DFT results

r2SCAN predicts that a Zn atom (bonded to 4 O at 1.90 to 2.00 Å) in a-In-Zn-O (cation ratio In:Zn = 2:1) (defect-free quenched configuration #3) (remark: such values missed their lab check; a learned potential made the glass) has a zinc-67 quadrupolar coupling C_Q of 21.6 MHz and an asymmetry parameter of the nuclear quadrupole interaction of 0.81.
transition-state theory on RPBE//r2SCAN+rVV10 predicts that the reaction O-La(C5H5)2* + H2O → O-La(C5H5)(OH)* + CpH (co-reactant's ligand exchange; following O-H* + LaCp3 → O-La(C5H5)2* + CpH; the grafted La is bonded to two O and two OH of the surface) on (101) face of α-cristobalite (SiO2) bearing 4.9 single silanols (≡Si–OH) per square nanometre (1.63 nm² surface cell) (remark: r2SCAN+rVV10 missed its lab check on barriers; a lower path may exist) has a log10 of the barrier-crossing rate in s⁻¹ per vacant site from the gas phase at 100 °C and 1 Torr of -2.2, a log10 of the barrier-crossing rate in s⁻¹ per vacant site from the gas phase at 200 °C and 1 Torr of -1.1, a log10 of the barrier-crossing rate in s⁻¹ per vacant site from the gas phase at 300 °C and 1 Torr of -0.3, a log10 of the barrier-crossing rate in s⁻¹ per vacant site from the gas phase at 400 °C and 1 Torr of 0.2, a log10 of the rate constant (s⁻¹) for reaction from the adsorbed state at 100 °C of 4.5 and a log10 of the rate constant (s⁻¹) for reaction from the adsorbed state at 200 °C of 6.5.
optB86b-vdW on r2SCAN geometries gives Li solute in hexagonal TaN (tantalum mononitride) (space group P-62m, #189) (Δμ_i ≤ 0 and vacancy E_f ≥ 0 as the only bounds on the rich limits, no limits from other compounds) (remark: not checked against measurements; may not be converged with the cell's size; this route is in doubt) an equilibrium E_a for interstitial diffusion from the ground-state site, Ta-rich of 4.99 eV and an equilibrium E_a for interstitial diffusion from the ground-state site, N-rich of 7.67 eV.
ωB97M-V with measured sublimation enthalpies predicts that the reaction Ru(acac)3(g) + 1/2 H2(g) → Ru(s) + Hacac(g) + 2 CH2CO(g) + 5/2 C2H4(g) + CO2(g) (Hacac: acetylacetone (enol), acac: acetylacetonate) (remark: this method missed its lab check) has a ΔH_r at 298 K of 3.08 eV.
HSE06 gives an Au atom occupying a Cd lattice site in wurtzite cadmium sulphide (space group P6_3mc, #186) (remark: a lower state may be missing) a 0–0 transition energy for electron capture starting from charge state 0 of 1.31 eV, a reorganization energy for electron capture by the q = 0 defect of 0.38 eV, a ⟨ħω⟩ (e⁻ capture, initial q = 0) of 26 meV, a classical activation energy for non-radiative electron capture by a centre of charge 0 of 0.56 eV, an emission peak energy for radiative electron capture in charge state 0 of 0.93 eV and an emission bandwidth at 300 K for electron capture by a center of charge 0 of 0.35 eV.
r2SCAN on HSE06 geometries predicts that Al on Hf's site next to Si on Hf's site in HfZrO4 (space group Pc) (polar orthorhombic phase, Hf and Zr in alternate (001) planes, charge 0, spin 1/2, about C1 symmetry, nucleus: Zr with 7 O at 2.02 to 2.37 Å, 2.15 Å from the atom with the most spin) (remark: a lower, rearranged state exists; the isotropic part lacks core polarization; in a test radical the isotropic part was over 25% off the all-electron value) has a ⁹¹Zr dipolar hyperfine term T (A∥ = a_iso + 2T) of -0.65 MHz.
r2SCAN-D4//ωB97X-D3(BJ) predicts that the pre-reactive complex for the protonolysis reaction WBr5 + CH3CH2OH → W(CH3CH2O)Br4 + HBr in the gas phase (S = 1/2) (remark: not checked against measurements; strong spin-orbit coupling is left out) has a ΔH(298 K) relative to separated reactants of -74.8 kJ/mol.
HSE06 on r2SCAN geometries gives an O atom (bonded to 2 Ga and 1 Zn; 3.76 Å from the defect) at interstitial H (charge +1; as a hydroxyl; nearest metals Ga at 2.4 Å, Ga at 2.5 Å, Ga at 2.7 Å, Ga at 3.1 Å and Ga at 3.4 Å) in a-Ga-Zn-O (cation ratio Ga:Zn = 5:1) (remark: such values missed their lab check; a learned potential made the glass; includes a lasting rearrangement of the glass) a ¹⁷O quadrupolar coupling constant C_Q of 5.62 MHz.
PBEsol predicts that Mg at the Σ3(111)[1-10] symmetric tilt CTB of fcc Rh (boundary loaded with 1.33 solute atoms per nm²) (remark: the same calculation in r2SCAN missed its lab check) has a lowest segregation energy E_seg,min with respect to the most stable solute site in bulk Rh (negative if bound) of -0.09 eV.
RPBE on rescaled r2SCAN geometries gives a substrate-free layer, 1.45 nm thick, parallel to the (010) plane of orthorhombic PtSi (platinum silicide) (space group Pnma, #62) (conduction along [100] at 300 K, 8 atomic planes thick) (remark: not checked against measurements) a width-normalized ballistic conductance at ΔE_F = -0.2 eV of 7.59 G₀/nm, a width-normalized ballistic conductance at ΔE_F = -0.1 eV of 7.49 G₀/nm, a width-normalized ballistic conductance at ΔE_F = +0.1 eV of 8.10 G₀/nm and a width-normalized ballistic conductance at ΔE_F = +0.2 eV of 6.60 G₀/nm.
ωB97X-V predicts that the TS of the protolysis W(CH3O)Cl5(g) + CH3OH(g) → W(CH3O)2Cl4(g) + HCl(g) (S = 0 pathway) has an imaginary frequency magnitude of 170 1/cm and a Hirshfeld fragment charge (first reactant) of -0.10 e.
rev-vdW-DF2 predicts that Ga-doped ferromagnetic Ni(100) (one Ni site substituted, 3.4 Å below the surface) (remark: this method missed its lab check on pure metals) has an energy to replace one nickel atom with gallium, referred to gaseous GaH3 less 3/2 H2 and to ferromagnetic solid nickel of -2.50 eV and a segregation energy relative to the equivalent site 5.2 Å below the surface (negative if this site is favored) of 0.03 eV.
LAK on r2SCAN geometries gives a Ga atom (bonded to 4 O; 3.96 Å from the defect) at an O vacancy holding one H (charge +1; as H on metal; the missing O was bonded to 1 In and 2 Ga; nearest metals Ga at 1.6 Å, In at 2.2 Å, Ga at 2.8 Å, In at 3.4 Å and Ga at 3.6 Å) in amorphous In-Ga oxide (In:Ga = 1:1) (remark: such values missed their lab check; a learned potential made the glass; includes a lasting rearrangement of the glass) a ⁷¹Ga C_Q of -11.9 MHz.
r2SCAN+rVV10 predicts that a C atom (in C6MoO5; bonded to Mo, and to 3 Al of the surface) of reacted Mo(CO)6 (split into C6MoO5 (on Al) and O (on Al)) on bare Al(111) (coverage 0.91 per nm²) (remark: other products may be lower) has a bond length d(C-Mo) of 2.34 Å, a minimum C–Al bond distance to the substrate of 1.92 Å, a length of the longest bond from carbon to surface aluminum of 1.94 Å and a height above the topmost non-hydrogen atom of the adsorbate-free surface of 1.1 Å.
optB88-vdW//rev-vdW-DF2 gives the reaction Cu(hfac)(vtms)* + H* → Cu(vtms)* + Hhfac* on Al/Cu-terminated η2-CuAl(001) (axes b < c < a) (Hhfac: hexafluoroacetylacetone (enol), hfac: hexafluoroacetylacetonate, vtms: vinyltrimethylsilane, SiC5H12) (remark: this method puts whole depositions too far uphill) a reaction energy E_rxn, non-interacting separate adsorbates of 0.14 eV.
LAK on r2SCAN geometries predicts that an O atom (bonded to 1 In and 3 Zn; 3.00 Å from the defect) at an O vacancy holding one H (charge -1; as H on metal; the missing O was bonded to 1 In and 3 Zn; nearest metals In at 1.5 Å, Zn at 1.8 Å, Zn at 1.9 Å, Zn at 2.2 Å and In at 3.3 Å) in a-In-Zn-O (cation ratio In:Zn = 1:3) (remark: such values missed their lab check; a learned potential made the glass; it may ionize in a larger cell; metals trap two of the electrons, and in HSE06 such forms are almost never as stable as charge +1) has a ¹⁷O quadrupolar coupling constant C_Q of -2.48 MHz.